Simulation summary

Within DFT (r2SCAN), a Ga atom (bonded to 4 O; 3.42 Å from the defect) at an O vacancy holding two H (charge 0; as two H on metals; the missing O was bonded to 2 In and 1 Ga; nearest metals Ga at 1.9 Å, Ga at 2.7 Å, In at 2.9 Å, Ga at 3.2 Å and In at 3.3 Å) in amorphous In-Ga-O with In:Ga = 1:2 (remark: such values missed their lab check; a learned potential made the glass) is found to have a ⁷¹Ga QCC (C_Q) of -12.3 MHz and a quadrupolar asymmetry of 0.37. A Ga atom (bonded to 4 O at 1.82 to 1.89 Å) (the lower in coupling of 2 such) in amorphous Ga-Zn oxide (Ga:Zn = 5:1) (defect-free, quenched sample 7) was studied in r2SCAN with semicore states (remark: such values missed their lab check; a learned potential made the glass), where its ⁷¹Ga QCC (C_Q) equals 8.5 MHz. Within LAK on r2SCAN geometries, a Ga atom (neighbours O at 1.87, 1.88 and 1.93 Å; H at 1.53 Å; nearest metal Ga at 3.02 Å; 1.53 Å from the defect) at an O vacancy with one H 3.0 Å away (charge -1; as H on metal; the missing O was bonded to 2 Ga and 1 Zn; the metals nearest to the vacant site are Zn at 1.8 Å, In at 2.0 Å, In at 2.5 Å, Ga at 3.3 Å and Ga at 3.5 Å) in amorphous InGaZnO_x (In/Ga/Zn molar ratio 2/3/1) (remark: such values missed their lab check; a learned potential made the glass; metals trap two of the electrons, and in HSE06 such forms are almost never as stable as charge +1; includes a lasting rearrangement of the glass) is found to have a ⁷¹Ga QCC (C_Q) of -28.8 MHz and a quadrupolar asymmetry of 0.63. A Ga atom (bonded to 4 O; 3.56 Å from the defect) at an O vacancy (charge 0; the missing O was bonded to 2 Ga and 1 Zn; nearest metals Ga at 1.4 Å, Zn at 1.9 Å, Ga at 2.0 Å, Ga at 3.3 Å and Ga at 3.4 Å) in amorphous Ga-Zn-O with Ga:Zn = 1:1 was studied in DFT (r2SCAN) (remark: such values missed their lab check; a learned potential made the glass; the sign means little, as η is near 1), where its ⁷¹Ga QCC (C_Q) equals 14.4 MHz and its quadrupolar asymmetry equals 0.98. Within DFT (r2SCAN), a Ga atom (bonded to 5 O; 2.40 Å from the defect) at interstitial H (charge +1; as a hydroxyl; nearest metals Ga at 2.4 Å, Ga at 2.5 Å, Ga at 2.7 Å, Ga at 2.7 Å and In at 3.5 Å) in amorphous In-Ga oxide (In:Ga = 1:5) (remark: such values missed their lab check; a learned potential made the glass; includes a lasting rearrangement of the glass) is found to have a ⁷¹Ga QCC (C_Q) of -15.1 MHz and a quadrupolar asymmetry of 0.56. Within LAK on r2SCAN geometries, a Ga atom (neighbours O at 1.90, 1.91, 1.94, 1.94 and 1.94 Å; nearest metal Ga at 2.88 Å; 2.41 Å from the defect) at interstitial H (charge +1; as a hydroxyl; nearest metals Zn at 2.3 Å, Ga at 2.4 Å, Ga at 2.9 Å, Zn at 3.0 Å and Ga at 3.1 Å) in amorphous Ga-Zn-O with Ga:Zn = 2:1 (remark: such values missed their lab check; a learned potential made the glass; includes a lasting rearrangement of the glass) is found to have a ⁷¹Ga QCC (C_Q) of -12.7 MHz and a quadrupolar asymmetry of 0.75. Within DFT (r2SCAN), a Ga atom (bonded to 4 O; 3.34 Å from the defect) at an O vacancy (charge 0; the missing O was bonded to 3 Ga; nearest metals Ga at 1.4 Å, Ga at 1.8 Å, Ga at 2.2 Å, Ga at 2.8 Å and Ga at 3.0 Å) in Ga2O3 (amorphous) (remark: such values missed their lab check; a learned potential made the glass; the sign means little, as η is near 1) is found to have a ⁷¹Ga QCC (C_Q) of 17.4 MHz and a quadrupolar asymmetry of 0.98.